Calculated properties

[SG4] Ba4GeTeI2 in No. 10: B0 = 21 GPa
[HSE06] Al3In3As4Sb2 in No. 8, neutral Sb self-interstitial, supercell of 36 atoms: theoretical largest eigenvalue gap in the neighborhood of the Fermi level = 0.542 eV, theoretical HOMO-LUMO energy gap ΔEHL = 0.000 eV
[r2SCAN] AgCd2InS4 in Cm, Bi substituting for S (next to 1 Ag, 1 Cd and 2 In), 1 in 16: cell parameter a = 15.15 Å, b lattice parameter = 4.192 Å, lattice parameter c = 7.190 Å, average distance from the dopant site to its 4 nearest neighbors = 2.838 Å, volumetric strain based on volume per atom = 2.184 %
[HSE06] ScSrP(100) slab in No. 129, 22.9-Å-thick slab: theoretical energy gap = 0.00 eV